Relaxed structures from a DFT study of the etch step CF3I(g) → CF3 (on 1 S) + I (on 1 Zn) (CF3I breaking its C-I bond) on bare zinc-blende ZnS(110)

They can include metastable forms and reference structures, such as a clean host or a free molecule. Learned potentials proposed many of the starting structures, and made any amorphous part.

A slab (CF3IS30Zn30), relaxed in r2SCAN+rVV10 with the first 24 atoms held:
65
Lattice="11.3905 0 0 0 10.7391 0 0 0 25" pbc="T T F"
S 1.898 3.935 6
S 5.695 3.935 6.001
S 9.492 3.935 6
S 1.898 9.304 6
S 5.695 9.304 6.001
S 9.492 9.304 6
Zn 0 5.002 6.551
Zn 3.797 5.002 6.551
Zn 7.594 5.002 6.551
Zn 0 10.372 6.551
Zn 3.797 10.372 6.551
Zn 7.594 10.372 6.551
S 0 1.351 8.039
S 3.797 1.351 8.039
S 7.594 1.351 8.039
Zn 1.899 2.705 7.959
Zn 5.695 2.704 7.959
Zn 9.492 2.705 7.959
S 0 6.721 8.039
S 3.797 6.72 8.039
S 7.594 6.72 8.039
Zn 1.899 8.074 7.959
Zn 5.695 8.073 7.959
Zn 9.492 8.074 7.959
Zn 7.59 0 9.934
Zn 11.389 0 9.935
S 1.897 4.002 9.932
S 5.698 4.008 9.928
S 9.498 4.002 9.935
Zn 0.005 5.373 9.934
Zn 3.792 5.365 9.927
Zn 7.602 5.365 9.929
S 1.895 9.376 9.929
S 5.696 9.374 9.926
S 9.488 9.375 9.932
Zn 3.794 10.732 9.939
S 0 1.35 11.832
S 3.794 1.34 11.825
S 7.589 1.347 11.835
S 0.009 6.741 11.82
S 3.792 6.73 11.811
S 7.593 6.713 11.824
Zn 1.902 2.697 11.902
Zn 5.679 2.689 11.874
Zn 9.49 2.697 11.905
Zn 1.916 8.11 11.92
Zn 5.691 8.077 11.892
Zn 9.491 8.076 11.905
Zn 3.759 5.022 13.292
Zn 7.593 4.996 13.305
Zn 11.364 5.021 13.295
Zn 0.021 10.372 13.327
Zn 7.597 10.355 13.318
Zn 3.837 10.506 13.503
S 5.663 3.942 13.837
S 5.711 9.27 13.848
S 9.483 3.932 13.868
S 1.87 3.953 13.851
S 1.927 9.327 13.874
S 9.507 9.305 13.863
I 4.233 1.568 15.832
F 3.738 9.635 16.939
F 1.959 0.123 16.978
C 3.273 0.116 17.165
F 3.526 0.449 18.427

A slab (CF3IS30Zn30), relaxed in r2SCAN+rVV10 with the first 24 atoms held:
65
Lattice="11.3905 0 0 0 10.7391 0 0 0 25" pbc="T T F"
S 1.898 3.935 6
S 5.695 3.935 6.001
S 9.492 3.935 6
S 1.898 9.304 6
S 5.695 9.304 6.001
S 9.492 9.304 6
Zn 0 5.002 6.551
Zn 3.797 5.002 6.551
Zn 7.594 5.002 6.551
Zn 0 10.372 6.551
Zn 3.797 10.372 6.551
Zn 7.594 10.372 6.551
S 0 1.351 8.039
S 3.797 1.351 8.039
S 7.594 1.351 8.039
Zn 1.899 2.705 7.959
Zn 5.695 2.704 7.959
Zn 9.492 2.705 7.959
S 0 6.721 8.039
S 3.797 6.72 8.039
S 7.594 6.72 8.039
Zn 1.899 8.074 7.959
Zn 5.695 8.073 7.959
Zn 9.492 8.074 7.959
Zn 7.592 0 9.935
Zn 11.388 0 9.935
S 1.897 4.001 9.933
S 5.697 4.008 9.928
S 9.498 4.001 9.935
Zn 0.005 5.373 9.935
Zn 3.792 5.366 9.927
Zn 7.602 5.364 9.929
S 1.894 9.375 9.93
S 5.696 9.375 9.924
S 9.488 9.374 9.933
Zn 3.793 10.732 9.939
S 0 1.349 11.832
S 3.794 1.339 11.826
S 7.588 1.347 11.837
S 0.01 6.739 11.822
S 3.792 6.729 11.811
S 7.594 6.713 11.821
Zn 1.903 2.696 11.903
Zn 5.679 2.689 11.875
Zn 9.49 2.696 11.905
Zn 1.915 8.109 11.921
Zn 5.693 8.076 11.887
Zn 9.493 8.075 11.905
Zn 3.76 5.021 13.291
Zn 7.594 5 13.307
Zn 11.366 5.019 13.297
Zn 0.019 10.373 13.328
Zn 7.598 10.353 13.317
Zn 3.837 10.502 13.503
S 5.666 3.944 13.837
S 5.713 9.266 13.843
S 9.483 3.932 13.867
S 1.873 3.95 13.853
S 1.924 9.327 13.876
S 9.506 9.303 13.864
I 4.252 1.555 15.829
F 3.821 9.583 16.858
F 2.06 0.076 17.084
C 3.384 0.056 17.17
F 3.737 0.333 18.421

A slab (CF3IS30Zn30), relaxed in r2SCAN+rVV10 with the first 24 atoms held:
65
Lattice="11.3905 0 0 0 10.7391 0 0 0 25" pbc="T T F"
S 1.898 3.935 6
S 5.695 3.935 6.001
S 9.492 3.935 6
S 1.898 9.304 6
S 5.695 9.304 6.001
S 9.492 9.304 6
Zn 0 5.002 6.551
Zn 3.797 5.002 6.551
Zn 7.594 5.002 6.551
Zn 0 10.372 6.551
Zn 3.797 10.372 6.551
Zn 7.594 10.372 6.551
S 0 1.351 8.039
S 3.797 1.351 8.039
S 7.594 1.351 8.039
Zn 1.899 2.705 7.959
Zn 5.695 2.704 7.959
Zn 9.492 2.705 7.959
S 0 6.721 8.039
S 3.797 6.72 8.039
S 7.594 6.72 8.039
Zn 1.899 8.074 7.959
Zn 5.695 8.073 7.959
Zn 9.492 8.074 7.959
Zn 0 0.003 9.934
Zn 3.798 0.001 9.943
Zn 7.591 0.001 9.934
S 1.9 4 9.935
S 5.697 4 9.931
S 9.493 4 9.933
Zn 0.002 5.362 9.928
Zn 3.799 5.364 9.929
Zn 7.594 5.364 9.93
S 1.898 9.379 9.926
S 5.695 9.376 9.929
S 9.492 9.378 9.93
S 3.796 1.344 11.84
S 7.592 1.349 11.831
S 0.005 1.353 11.831
S 3.802 6.724 11.817
S 7.591 6.722 11.818
S 11.387 6.726 11.813
Zn 1.908 2.706 11.914
Zn 5.688 2.699 11.9
Zn 9.491 2.701 11.906
Zn 1.906 8.068 11.879
Zn 5.693 8.084 11.901
Zn 9.488 8.075 11.898
Zn 3.794 5.013 13.307
Zn 7.593 5.002 13.298
Zn 11.38 5.014 13.302
Zn 7.591 10.365 13.315
Zn 11.386 10.363 13.303
Zn 3.813 10.455 13.446
S 1.892 9.285 13.843
S 5.691 3.941 13.852
S 9.489 3.939 13.863
S 1.891 3.959 13.861
S 5.702 9.288 13.864
S 9.491 9.299 13.862
I 3.113 0.819 16.11
F 5.615 2.137 16.836
F 3.968 3.537 16.793
C 4.337 2.312 17.137
F 4.181 2.172 18.45
